Computed values

Sr-Ca-Ag compound Sr2CaAg9 (space group R-3m, no. 166)
functional: DFT-r2SCAN
atomic volume: 22.3 A^3/atom

Y-Pd-In compound YPd12In3 (space group P4/mmm, no. 123)
functional: DFT-r2SCAN
ε′(633 nm): -1.2
absorptive part ε2 of the complex permittivity for 633 nm light: 29

Ir-Pd-Pt compound IrPd8Pt2 (space group C2/m, no. 12)
functional: DFT-r2SCAN
worst-axis ρ0λ: 9.55 ×10⁻¹⁶ Ω m²
current spin polarisation P: 24 %

lanthanum nickel zinc carbide (La2NiZnC) (space group P4/mmm, no. 123)
functional: DFT-r2SCAN
ε2 at 3 eV excluding the intraband (Drude) term: 7.1
ε2 at 5 eV excluding the intraband (Drude) term: 5.4

SnFeMgLaO6 (space group Pc, no. 7)
functional: r2SCAN+U
effective mass of conduction electrons along a direction inclined 21° to the reciprocal lattice vector a*: 20 m0

C36H28CuN2O2 (space group P-1, no. 2)
functional: r2SCAN+rVV10
E_form: -0.04 eV atom⁻¹

silver rhodium fluoride (AgRhF4) (space group P21/c, no. 14)
functional: DFT-r2SCAN
mean Bader charge on silver atoms: 0.84 e
mean Bader charge on rhodium atoms: 1.68 e
mean Bader charge on fluorine atoms: -0.63 e

calcium nickel ruthenium silicide (Ca2NiRuSi2) (space group P-4m2, no. 115)
functional: DFT-r2SCAN
reflectivity for light of wavelength 450 nm: 37 %
reflectivity for light of wavelength 550 nm: 52 %
reflectivity for light of wavelength 633 nm: 53 %
reflectivity for light of wavelength 650 nm: 54 %

Pu2O2Cl5 (space group Cmmm)
functional: r2SCAN+U
mean Bader charge on plutonium atoms: 2.47 e
mean Bader charge on oxygen atoms: -0.98 e
mean Bader charge on chlorine atoms: -0.60 e

CrTl3Sb2Se6 (space group C2/m, no. 12)
functional: r2SCAN+rVV10 shifted to the HSE06 gap
calculated offset of the absorption onset above the band gap: 0.36 eV
direct absorption onset at α = 10 μm⁻¹: 1.36 eV
linear absorption coefficient (direct transitions, 589 nm): 32 per μm
ideal PCE at 0.5 μm absorber thickness (direct transitions only): 14.8 %

Fe4BiSb12 (space group Im-3)
functional: DFT-r2SCAN
mean Bader charge on iron atoms: 0.12 e
mean Bader charge on bismuth atoms: 0.29 e
mean Bader charge on antimony atoms: -0.06 e

strontium bismuth oxide (SrBiO3) (space group C2/m, no. 12)
functional: DFT-r2SCAN
elastic constant C46: -9.3 GPa

Ca-Pd-In compound Ca6Pd5In (space group Immm, no. 71)
functional: DFT-r2SCAN
plasma frequency: 4.15 eV
r.m.s. Fermi speed: 5.40 ×10⁵ m/s
resistivity–mean free path product (ρλ): 17.1 ×10⁻¹⁶ Ω m²
minimum unscreened plasma frequency: 4.02 eV
max. plasma freq.: 4.33 eV
best-axis ρλ: 16.2 ×10⁻¹⁶ Ω m²

Ru-Pt-Ga compound Ru3PtGa4 (space group Pmmm, no. 47)
functional: DFT-r2SCAN
interband ε2 averaged over 800–2500 nm: 22

tantalum molybdenum boride (TaMo2B2) (space group P4/mbm, no. 127)
functional: DFT-r2SCAN
atomic volume: 11.8 A^3/atom

lanthanum tin selenide (La2SnSe5) (space group Pbam, no. 55)
functional: r2SCAN+rVV10
atomic volume: 25.5 A^3/atom